Simulation summary

At the r2SCAN+rVV10 level, a 2D sheet of SnGeSe4 [P2/m, #10] (2L) shows a CBM depth below vacuum of 5.74 eV.